crystal & case & theory & remark & O 1s binding energy shift in the initial-state approximation, relative to the O mean in the pristine film [eV] & initial-state O 1s core-level binding energy shift relative to the same atom in the defect-free structure [eV] \\
\hline
amorphous oxide of Ga and Zn in the atomic ratio 1:1 & O atom (bonded to 1 Ga and 3 Zn; 2.81 Å from the defect) at an O vacancy with one H 4.0 Å away (charge -1; as H on metal; the missing O was bonded to 2 Ga and 2 Zn; the metals nearest to the vacant site are Ga at 1.3 Å, Zn at 1.8 Å, Zn at 2.1 Å, Zn at 3.2 Å and Zn at 3.4 Å) & r²SCAN & not checked against measurements; a learned potential made the glass; metals trap two of the electrons; without the cell's charged background, about 0.2 eV higher per unit of positive charge; with the core hole its sign may differ & 0.34 & 0.06 \\
amorphous In-Ga-Zn oxide (In:Ga:Zn = 1:3:2) & O atom (bonded to 3 Ga and 1 Zn; 2.65 Å from the defect) at an O vacancy holding two H (charge +2; as one H on metal and a hydroxyl; the missing O was bonded to 1 Ga and 3 Zn; nearest metals Zn at 1.8 Å, Zn at 1.9 Å, Ga at 2.2 Å, Zn at 2.9 Å and Ga at 3.3 Å) & r²SCAN & not checked against measurements; a learned potential made the glass; without the cell's charged background, about 0.2 eV higher per unit of positive charge; with the core hole its sign may differ & 0.25 & -0.02 \\
amorphous oxide of In and Zn in the atomic ratio 1:2 & O atom (bonded to 2 In and 2 Zn; 3.76 Å from the defect) at interstitial H (charge +1; as a hydroxyl; nearest metals Zn at 2.4 Å, Zn at 2.4 Å, Zn at 2.5 Å, Zn at 2.6 Å and In at 2.6 Å) & r²SCAN & not checked against measurements; a learned potential made the glass; without the cell's charged background, about 0.2 eV higher per unit of positive charge; with the core hole its sign may differ & 0.32 & 0.12 \\
amorphous oxide of In and Zn in the atomic ratio 2:1 & O atom (bonded to 2 In and 2 Zn; 3.42 Å from the defect) at an O vacancy holding two H (charge +2; as one H on metal and a hydroxyl; the missing O was bonded to 1 In and 2 Zn; nearest metals Zn at 1.7 Å, In at 2.1 Å, Zn at 2.5 Å, In at 3.4 Å and In at 3.5 Å) & r²SCAN & not checked against measurements; a learned potential made the glass; without the cell's charged background, about 0.2 eV higher per unit of positive charge; with the core hole its sign may differ & 0.47 & 0.11 \\
amorphous indium gallium zinc oxide with an atomic ratio of In:Ga:Zn = 4:1:1 & O atom (bonded to 2 In and 1 Zn; 2.57 Å from the defect) at an O vacancy holding one H (charge +1; as H on metal; the missing O was bonded to 3 In; nearest metals In at 2.1 Å, In at 2.2 Å, In at 2.2 Å, In at 3.0 Å and In at 3.5 Å) & r²SCAN & not checked against measurements; a learned potential made the glass; without the cell's charged background, about 0.2 eV higher per unit of positive charge; with the core hole its sign may differ & 0.35 & 0.36 \\
amorphous In-Ga oxide (In:Ga = 1:1) & O atom (bonded to 2 In and 1 Ga; 2.74 Å from the defect) at interstitial H (charge +1; as a hydroxyl; nearest metals Ga at 2.4 Å, Ga at 2.4 Å, In at 2.8 Å, In at 2.9 Å and Ga at 3.0 Å) & r²SCAN & not checked against measurements; a learned potential made the glass; includes a lasting rearrangement of the glass; without the cell's charged background, about 0.2 eV higher per unit of positive charge; with the core hole its sign may differ & -0.20 & 0.23 \\
amorphous oxide of In and Zn in the atomic ratio 1:3 & O atom (bonded to 1 In and 3 Zn; 3.56 Å from the defect) at an O vacancy (charge +2; the missing O was bonded to 1 In and 4 Zn; nearest metals Zn at 2.0 Å, Zn at 2.1 Å, Zn at 2.3 Å, In at 2.4 Å and Zn at 3.0 Å) & r²SCAN & not checked against measurements; a learned potential made the glass; includes a lasting rearrangement of the glass; without the cell's charged background, about 0.2 eV higher per unit of positive charge; with the core hole its sign may differ & -0.36 & -0.29 \\
amorphous In-Zn oxide (In:Zn = 1:1) & O atom (neighbours Zn at 2.04 Å (which has 3 O), In at 2.10 Å (6 O), In at 2.15 Å (5 O); 2.36 Å from the defect) at an O vacancy with one H 2.2 Å away (charge -1; as H on metal; the missing O was bonded to 2 In and 1 Zn; the metals nearest to the vacant site are Zn at 1.7 Å, In at 1.7 Å, In at 1.9 Å, Zn at 3.1 Å and Zn at 3.5 Å) & r²SCAN & not checked against measurements; a learned potential made the glass; it may ionize in a larger cell; metals trap two of the electrons, and in HSE06 such forms are almost never as stable as charge +1; without the cell's charged background, about 0.2 eV higher per unit of positive charge; with the core hole its sign may differ & -0.23 & -0.25 \\
amorphous indium gallium zinc oxide with an atomic ratio of In:Ga:Zn = 4:2:3 & O atom (bonded to 3 In and 1 Zn; to 3 In without the defect; 3.87 Å from the defect) at interstitial H (charge -1; as H on metal; nearest metals Zn at 1.6 Å, In at 2.0 Å, Zn at 2.7 Å, Zn at 2.8 Å and Zn at 3.1 Å) & r²SCAN & not checked against measurements; a learned potential made the glass; usually not the lowest form at this charge; includes a lasting rearrangement of the glass; without the cell's charged background, about 0.2 eV higher per unit of positive charge; with the core hole its sign may differ & 0.28 & -0.01 \\
amorphous oxide of In and Ga in the atomic ratio 1:5 & O atom (of a hydroxyl; neighbours Ga at 1.88 Å (which has 5 O), Ga at 1.95 Å (4 O); H at 0.993 Å; 0.99 Å from the defect) at an O vacancy with two H 4.0 and 5.8 Å away (charge +2; as one H on metal and a hydroxyl; the missing O was bonded to 3 Ga; the metals nearest to the vacant site are Ga at 2.1 Å, Ga at 2.2 Å, Ga at 2.6 Å, Ga at 2.8 Å and Ga at 3.0 Å) & r²SCAN & not checked against measurements; a learned potential made the glass; includes a lasting rearrangement of the glass; without the cell's charged background, about 0.2 eV higher per unit of positive charge; with the core hole its sign may differ & 0.44 & -0.28 \\
In2O3 in the amorphous phase & O atom (bonded to 3 In; 2.80 Å from the defect) at an O vacancy holding two H (charge +2; as one H on metal and a hydroxyl; the missing O was bonded to 3 In; nearest metals In at 2.2 Å, In at 2.3 Å, In at 2.4 Å, In at 3.2 Å and In at 3.2 Å) & r²SCAN & not checked against measurements; a learned potential made the glass; without the cell's charged background, about 0.2 eV higher per unit of positive charge; with the core hole its sign may differ & -0.05 & 0.36 \\
amorphous oxide of In and Ga in the atomic ratio 2:1 & O atom (bonded to 2 In and 1 Ga; 2.96 Å from the defect) at an O vacancy holding two H (charge +2; as one H on metal and a hydroxyl; the missing O was bonded to 2 In and 1 Ga; nearest metals Ga at 1.9 Å, In at 2.2 Å, In at 2.2 Å, In at 3.4 Å and In at 3.7 Å) & r²SCAN & not checked against measurements; a learned potential made the glass; without the cell's charged background, about 0.2 eV higher per unit of positive charge; with the core hole its sign may differ & 0.03 & 0.09 \\
amorphous indium gallium zinc oxide with an atomic ratio of In:Ga:Zn = 1:1:2 & O atom (bonded to 1 In and 2 Ga; 3.73 Å from the defect) at interstitial H (charge +1; as a hydroxyl; nearest metals Ga at 2.5 Å, In at 2.7 Å, Zn at 2.7 Å, Zn at 2.7 Å and Zn at 2.9 Å) & r²SCAN & not checked against measurements; a learned potential made the glass; without the cell's charged background, about 0.2 eV higher per unit of positive charge; with the core hole its sign may differ & 0.59 & 0.14 \\
amorphous indium gallium zinc oxide with an atomic ratio of In:Ga:Zn = 2:1:3 & O atom (bonded to 2 In and 2 Ga; 3.49 Å from the defect) at an O vacancy holding one H (charge -1; as H on metal; the missing O was bonded to 2 In, 1 Ga and 1 Zn; nearest metals In at 1.8 Å, In at 2.2 Å, Ga at 2.4 Å, Zn at 2.8 Å and Zn at 3.4 Å) & r²SCAN & not checked against measurements; a learned potential made the glass; it may ionize in a larger cell; metals trap two of the electrons, and in HSE06 such forms are almost never as stable as charge +1; includes a lasting rearrangement of the glass; without the cell's charged background, about 0.2 eV higher per unit of positive charge; with the core hole its sign may differ & -0.26 & -0.04 \\
amorphous indium gallium zinc oxide with an atomic ratio of In:Ga:Zn = 10:1:1 & O atom (bonded to 2 In and 1 Zn; 3.79 Å from the defect) at interstitial H (charge +1; as a hydroxyl; nearest metals In at 2.6 Å, Ga at 2.7 Å, In at 2.7 Å, In at 3.3 Å and In at 3.4 Å) & r²SCAN & not checked against measurements; a learned potential made the glass; includes a lasting rearrangement of the glass; without the cell's charged background, about 0.2 eV higher per unit of positive charge; with the core hole its sign may differ & -0.65 & 0.01 \\
amorphous In-Ga-Zn oxide (In:Ga:Zn = 2:3:1) & O atom (bonded to 1 In, 1 Ga and 1 Zn; 2.90 Å from the defect) at interstitial H (charge +1; as a hydroxyl; nearest metals Ga at 2.5 Å, Zn at 2.6 Å, Zn at 2.8 Å, In at 2.9 Å and In at 2.9 Å) & r²SCAN & not checked against measurements; a learned potential made the glass; without the cell's charged background, about 0.2 eV higher per unit of positive charge; with the core hole its sign may differ & -0.18 & 0.05 \\
amorphous indium gallium zinc oxide with an atomic ratio of In:Ga:Zn = 1:2:1 & O atom (bonded to 1 In, 1 Ga and 1 Zn; 3.15 Å from the defect) at an O vacancy holding two H (charge +2; as one H on metal and a hydroxyl; the missing O was bonded to 2 In, 1 Ga and 1 Zn; nearest metals Zn at 2.0 Å, In at 2.2 Å, In at 2.3 Å, Ga at 2.5 Å and In at 3.4 Å) & r²SCAN & not checked against measurements; a learned potential made the glass; without the cell's charged background, about 0.2 eV higher per unit of positive charge; with the core hole its sign may differ & -0.27 & 0.27 \\
amorphous oxide of In and Zn in the atomic ratio 5:1 & O atom (bonded to 4 In; 3.19 Å from the defect) at interstitial H (charge +1; as a hydroxyl; nearest metals In at 2.6 Å, In at 2.7 Å, In at 2.8 Å, In at 2.9 Å and In at 3.1 Å) & r²SCAN & not checked against measurements; a learned potential made the glass; without the cell's charged background, about 0.2 eV higher per unit of positive charge; with the core hole its sign may differ & 0.13 & -0.05 \\
amorphous In-Ga oxide (In:Ga = 1:2) & O atom (bonded to 1 In and 2 Ga; 3.52 Å from the defect) at interstitial H (charge +1; as a hydroxyl; nearest metals Ga at 2.5 Å, In at 2.6 Å, Ga at 2.6 Å, In at 2.7 Å and In at 2.9 Å) & r²SCAN & not checked against measurements; a learned potential made the glass; without the cell's charged background, about 0.2 eV higher per unit of positive charge; with the core hole its sign may differ & -0.16 & 0.06 \\
amorphous indium gallium zinc oxide with an atomic ratio of In:Ga:Zn = 3:1:1 & O atom (bonded to 1 In and 3 Zn; 2.62 Å from the defect) at interstitial H (charge -1; as H on metal; nearest metals Zn at 1.6 Å, In at 1.9 Å, In at 2.3 Å, Zn at 3.0 Å and Zn at 3.5 Å) & r²SCAN & not checked against measurements; a learned potential made the glass; usually not the lowest form at this charge; without the cell's charged background, about 0.2 eV higher per unit of positive charge; with the core hole its sign may differ & 0.34 & -0.21 \\
amorphous indium gallium zinc oxide with an atomic ratio of In:Ga:Zn = 1:3:6 & O atom (bonded to 4 Zn; 3.33 Å from the defect) at an O vacancy (charge +2; the missing O was bonded to 1 In, 1 Ga and 2 Zn; nearest metals Ga at 2.2 Å, Zn at 2.2 Å, Zn at 2.3 Å, In at 2.5 Å and Zn at 2.9 Å) & r²SCAN & not checked against measurements; a learned potential made the glass; without the cell's charged background, about 0.2 eV higher per unit of positive charge; with the core hole its sign may differ & -0.13 & 0.18 \\
amorphous oxide of In and Zn in the atomic ratio 1:5 & O atom (bonded to 4 Zn; 3.05 Å from the defect) at interstitial H (charge +1; as a hydroxyl; nearest metals Zn at 2.3 Å, Zn at 2.3 Å, Zn at 2.6 Å, Zn at 2.6 Å and Zn at 2.7 Å) & r²SCAN & not checked against measurements; a learned potential made the glass; without the cell's charged background, about 0.2 eV higher per unit of positive charge; with the core hole its sign may differ & -0.54 & -0.03 \\
amorphous indium gallium zinc oxide with an atomic ratio of In:Ga:Zn = 1:1:4 & O atom (bonded to 1 In, 1 Ga and 2 Zn; 3.02 Å from the defect) at an O vacancy with one H 2.1 Å away (charge -1; as H on metal; the missing O was bonded to 1 Ga and 2 Zn; the metals nearest to the vacant site are Ga at 1.5 Å, Zn at 1.6 Å, Zn at 1.9 Å, Ga at 3.3 Å and Zn at 3.4 Å) & r²SCAN & not checked against measurements; a learned potential made the glass; it may ionize in a larger cell; metals trap two of the electrons, and in HSE06 such forms are almost never as stable as charge +1; without the cell's charged background, about 0.2 eV higher per unit of positive charge; with the core hole its sign may differ & 0.25 & -0.24 \\
amorphous indium gallium zinc oxide with an atomic ratio of In:Ga:Zn = 2:1:2 & O atom (bonded to 1 In, 1 Ga and 1 Zn; to 1 In, 1 Ga and 2 Zn without the defect; 2.67 Å from the defect) at an O vacancy holding one H (charge +1; as H on metal; the missing O was bonded to 1 In, 1 Ga and 1 Zn; nearest metals Ga at 1.9 Å, Zn at 2.2 Å, Zn at 2.7 Å, In at 3.0 Å and Ga at 3.7 Å) & r²SCAN & not checked against measurements; a learned potential made the glass; without the cell's charged background, about 0.2 eV higher per unit of positive charge; with the core hole its sign may differ & -0.07 & 0.14 \\